First-principles data

Within r2SCAN on HSE06 geometries, Mg on Hf's site next to W on Hf's site in monoclinic HfO2 in P21/c (charge +1, spin 1/2, about C1 symmetry, nucleus: Mg with 7 O at 2.01 to 2.41 Å, part of the defect, 2.16 Å from the atom with the most spin) (remark: this charge is never the stable one) is found to have a quadrupole coupling eQVzz/h of ²⁵Mg of 4.58 MHz and a net spin on the atom (in its Voronoi cell) of -0.004 electrons.